DFT results

We ran rVV10 on HfTi$_4$S$_4$Se$_6$ in P3m1 and found that its C33 is 40.52 GPa, its C44 is 12.15 GPa and its Poisson's ratio from the Hill-averaged bulk and shear moduli is 0.246.
When Zn$_4$SeTe$_3$ in P4/mmm is calculated with GGA-PBEsol, the C33 is 104.0 GPa, the C44 is 24.83 GPa, the Poisson's ratio from the Hill-averaged bulk and shear moduli is 0.298, the polycrystalline longitudinal elastic wave velocity v$_l$ is 3.930 km s⁻¹, the polycrystalline transverse sound velocity is 2.109 km s⁻¹ and the Debye temperature from elastic constants is 251.5 K.
We ran r²SCAN on SnGe2SiO8 in P-4 and found that its C33 is 61.04 GPa, its C44 is 9.73 GPa, its Poisson's ratio from the Hill-averaged bulk and shear moduli is 0.255, its polycrystalline longitudinal elastic wave velocity v$_l$ is 3.527 km s⁻¹, its polycrystalline transverse sound velocity is 2.024 km s⁻¹ and its Debye temperature from elastic constants is 261.3 K.
We ran LDA on Al$_4$NP$_2$Bi in P-4m2 and found that its C33 is 101.7 GPa, its C44 is 42.98 GPa, its Poisson's ratio from the Hill-averaged bulk and shear moduli is 0.328, its polycrystalline longitudinal elastic wave velocity v$_l$ is 5.554 km s⁻¹, its polycrystalline transverse sound velocity is 2.808 km s⁻¹ and its Debye temperature from elastic constants is 351.5 K.
We ran GGA-PBEsol on WTi$_4$C$_5$ in I4/m and found that its C33 is 669.8 GPa, its C44 is 196.8 GPa, its Poisson's ratio from the Hill-averaged bulk and shear moduli is 0.201, its polycrystalline longitudinal elastic wave velocity v$_l$ is 9.017 km s⁻¹, its polycrystalline transverse sound velocity is 5.516 km s⁻¹ and its Debye temperature from elastic constants is 844.5 K.
We ran GGA-PBEsol on ZrTa2Si2 in P4/mbm and found that its C33 is 309.3 GPa, its C44 is 134.2 GPa, its Poisson's ratio from the Hill-averaged bulk and shear moduli is 0.238, its polycrystalline longitudinal elastic wave velocity v$_l$ is 5.869 km s⁻¹, its polycrystalline transverse sound velocity is 3.443 km s⁻¹ and its Debye temperature from elastic constants is 448.8 K.
We ran GGA-PBEsol on Hf2Ti2N3 in I4/mmm and found that its C33 is 357.8 GPa, its C44 is 136.4 GPa, its Poisson's ratio from the Hill-averaged bulk and shear moduli is 0.271, its polycrystalline longitudinal elastic wave velocity v$_l$ is 6.371 km s⁻¹, its polycrystalline transverse sound velocity is 3.572 km s⁻¹ and its Debye temperature from elastic constants is 518.0 K.
When LaPtSb in I4$_1$md is calculated with GGA-PBEsol, the C33 is 185.3 GPa, the C44 is 12.30 GPa, the Drude plasma energy ħω_p averaged over directions is 2.614 eV, the intraband plasma energy for polarisation parallel to the basal plane is 2.831 eV, the c-axis unscreened plasma energy is 2.113 eV and the direction-averaged ρλ is 25.89 10⁻¹⁶ Ω m².
When SrPt$_2$Al$_9$ in P6/mmm is calculated with HSE, the C33 is 134.5 GPa, the C44 is 52.03 GPa, the Poisson's ratio from the Hill-averaged bulk and shear moduli is 0.278, the polycrystalline longitudinal elastic wave velocity v$_l$ is 5.413 km s⁻¹, the polycrystalline transverse sound velocity is 3.001 km s⁻¹ and the Debye temperature from elastic constants is 371.6 K.
We ran GGA-PBEsol on K2RhO2F in P-3m1 and found that its C33 is 151.7 GPa, its C44 is 49.39 GPa, its Poisson's ratio from the Hill-averaged bulk and shear moduli is 0.258, its polycrystalline longitudinal elastic wave velocity v$_l$ is 6.006 km s⁻¹, its polycrystalline transverse sound velocity is 3.432 km s⁻¹ and its Debye temperature from elastic constants is 474.7 K.
We ran r²SCAN on B2AsSb in R3m and found that its C33 is 294.6 GPa, its C44 is 97.42 GPa, its Poisson's ratio from the Hill-averaged bulk and shear moduli is 0.155, its Vickers hardness predicted by an empirical model is 16.05 GPa, its polycrystalline longitudinal elastic wave velocity v$_l$ is 6.770 km s⁻¹ and its polycrystalline transverse sound velocity is 4.326 km s⁻¹.
We ran GGA-PBEsol on VWGe in P-62m and found that its C33 is 288.6 GPa, its C44 is 90.96 GPa, its Poisson's ratio from the Hill-averaged bulk and shear moduli is 0.345, its polycrystalline longitudinal elastic wave velocity v$_l$ is 5.310 km s⁻¹, its polycrystalline transverse sound velocity is 2.583 km s⁻¹ and its Debye temperature from elastic constants is 354.3 K.
When Pb$_2$SeTe in R-3m is calculated with GGA-PBEsol, the C33 is 69.53 GPa, the C44 is 46.59 GPa, the Poisson's ratio from the Hill-averaged bulk and shear moduli is 0.257, the polycrystalline longitudinal elastic wave velocity v$_l$ is 3.227 km s⁻¹, the polycrystalline transverse sound velocity is 1.845 km s⁻¹ and the Debye temperature from elastic constants is 194.7 K.